Simulation summary

DFT (r2SCAN) gives substitutional arsenic on the nitrogen site paired with substitutional fluorine on the nitrogen site in gallium nitride (energetically preferred configuration in each charge state) (remark: not checked against measurements) a relaxation volume (charge +2, Fermi level at the valence band top) of 23.7 Å³, a relaxation volume (charge +2, Fermi level at the conduction band bottom) of 35.2 Å³, a slope of the formation energy with tensile biaxial strain in the (001) plane (charge +2, Fermi level at the valence band top) of -531 meV/%, a slope of the formation energy with tensile strain under uniaxial stress along [100] (charge +2, Fermi level at the valence band top, minimum over orientations) of -186 meV/% and a slope of the formation energy with tensile strain under uniaxial stress along [100] (charge +2, Fermi level at the valence band top, maximum over orientations) of -165 meV/%.